Calculated properties

Sr2Ag2Pd2ZnGe3 [P2], 2 + 2 superlattice
functional: r2SCAN
formation energy per atom: -0.50 eV/atom

rutile NbO2
functional: PBEsol
formation energy per atom: -2.62 eV/atom
measured: formation enthalpy -797 kJ/mol, or -2.75 eV/atom (rutile type)

zircon-type HfSiO4
functional: r2SCAN
formation energy per atom: -3.53 eV/atom
measured: formation enthalpy -2050.6 kJ/mol (hafnon (zircon structure), 298 K, drop solution calorimetry)

monoclinic Cd1 N3 Ta1 Zn1 [#8], 1 + 1 superlattice
functional: LDA
remark: doubtful: it includes the strain energy of another functional's geometry
formation energy per atom: -0.80 eV/atom